According to OFR2, Pt2 Rh1 Zn1 (space group No. 65) has a volume of 14.2 Å³/atom. According to HSE03, As2 Ga7 P5 (space group No. 160) has a calculated band gap of 1.75 eV. According to PBEsol, Al1 In1 Li2 S4 (space group No. 82) has an elastic constant C33 of 59.87 GPa, an elastic constant C44 of 28.79 GPa, a highest zone-centre vibration of the computed cell of 429.8 cm⁻¹, a Poisson's ratio (Hill average) of 0.312, a longitudinal speed of sound in a polycrystal of 4.920 km/s and a transverse speed of sound in a polycrystal of 2.572 km/s. At the r2SCAN level, Cs1 F6 Li1 Zn1 (space group No. 149) (+3% [11-20]/[1-100] shear strain) shows a lowest optical phonon at the zone centre (negative if imaginary) of 56.44 cm⁻¹. At the mBJ level, SnGeSe4 (space group C2/m) shows a calculated smallest direct gap of 0.973 eV. According to r2SCAN, Al4 As1 P3 (space group No. 166) has a density of states within about 0.2 eV of the Fermi level of 0.246 states/eV per atom, a shear modulus (Hill average) of 63.48 GPa, a Young's modulus (Hill average) of 158.1 GPa, an elastic constant C11 of 190.0 GPa, an elastic constant C12 of 62.65 GPa and an elastic constant C13 of 60.57 GPa. According to TASK, Al2 Ga1 In1 P4 (space group No. 160) has a calculated smallest direct gap of 2.319 eV. According to HSE06, In2GaPSb2 (space group P-4m2) (on the lattice of In2GaAsSb2) has a calculated smallest direct gap of 0.178 eV. According to HSE06, Ag2CdSiTe4 (space group I-42m) has a formation energy of -0.28 eV/atom. At the r2SCAN level, Ag2 O6 Sn1 Te1 (space group No. 146) shows a lowest optical phonon at the zone centre (negative if imaginary) of 74.35 cm⁻¹. According to MS-PBEl, Ca1 O4 Sr3 (space group No. 65) (remark: doubtful) has a mean electron effective mass of 0.55 m_e. According to LDA, beta-cristobalite silicon(IV) oxide (space group No. 122) (uniaxial [110] strain of -2%) has a calculated band gap of 5.78 eV. In the lab, unstrained SiO2 (phase not stated) shows a band gap of 9.0 eV (indirect). According to r2SCAN+D3(BJ)-ATM+SOC, delafossite LaCuO2 (space group R-3m) (-1.2% biaxial strain in the (0001) plane) has an energy relative to the unstrained cell of 2.841 meV/atom and a mean in-plane stress, positive in tension of -2.134 GPa. At the r2SCAN+D4 level, Au1 Cs1 K1 P1 (space group No. 11) (at a pressure of 2 GPa) shows a lowest optical phonon at the zone centre (negative if imaginary) of 42.60 cm⁻¹. According to PBEsol, Co1 Fe3 Ge2 Ni2 (space group No. 69) has a volume of 11.2 Å³/atom. According to r2SCAN, Hg1 Mg1 P4 Sn2 (space group No. 82) (uniaxial [001] strain of -0.8%) (remark: without LO-TO splitting) has a highest zone-center phonon frequency of 366 cm-1.